First-principles data

According to HSE06, CuCrTa2 (P4/mmm, No. 123) has an elastic modulus C13 of 154.6 GPa, an elastic modulus C33 of 276.4 GPa, an elastic modulus C44 of 40.65 GPa, a Poisson's ratio νH in the Hill approximation of 0.383, a longitudinal wave velocity of the polycrystalline aggregate of 4.560 km s⁻¹ and a S-wave velocity of the polycrystalline material of 1.987 km s⁻¹.
According to HSE06, BiTiBaNaO6 (F-43m, No. 216) (biaxially strained by +0.5% in the (001) plane) (remark: doubtful) has a hole conductivity effective mass (directional harmonic mean) of 1.274 m0.
At the r2SCAN level, Ag4Lu (I4/m, No. 87) shows an elastic modulus C33 of 118.5 GPa, an elastic modulus C44 of 56.54 GPa, a Poisson's ratio νH in the Hill approximation of 0.345, a longitudinal wave velocity of the polycrystalline aggregate of 3.636 km s⁻¹, a S-wave velocity of the polycrystalline material of 1.768 km s⁻¹ and an elastic Debye temperature θD of 223.2 K.
According to SevenNet-l3i5 (machine-learned potential), Zn3Hg2MgTe6 (P3m1, No. 156) (biaxially strained by -1.2% in the (10-10) plane) has a strain energy per atom of 1.781 meV atom⁻¹ and a mean in-plane stress (negative in compression) of -0.723 GPa.
At the PBEsol+D3 level, Zn2Mg2S3Se (R3m, No. 160) shows a hole conductivity effective mass (directional harmonic mean) of 0.583 m0.
At the HSE06 level, Ti2CoRuSi2 (R3m) shows a volume of 15.2 Å³ per atom.
At the MACE-MPA-0 (machine-learned potential) level, Al2MgSe4 (I-42m, No. 121) shows a volume of 25.8 Å³ per atom.
According to r2SCAN, ordered Ga0.625Al0.375P (Amm2, No. 38) has a hole conductivity effective mass (directional harmonic mean) of 0.279 m0.